Crystal, Case, Theory, Remark, Mean bond distance of the stretching bonds [Å]
alpha-cristobalite SiO2 (101) surface carrying 4.9 × 10¹⁴ single silanols/cm², "band of the antisymmetric Mo-Cl stretch of Cl bonded to Mo (the higher in wavenumber of 2 such; one mode per cell) at the reacting site before the step O-MoCl4* + H2O + H2O → O-MoCl3(OH)* + HCl + H2O (earlier: MoCl5 binds at O-H and loses Cl as HCl), lateral cell size 1.6 nm²", rev-vdW-DF2, -, 2.254
"H-saturated Si(100)-2×1 (two H per dimer, one on each Si)", "band of the Mo-Cl stretch of Cl bonded to Mo (mixed with the skeletal bend at Mo bonded to Cl, two O and Si; one mode per cell) at the reacting site after the step Si-H* + MoO2Cl2 → Si-MoO2Cl* + HCl, lateral cell size 1.2 nm²", rev-vdW-DF2, the product may have lower forms, 2.266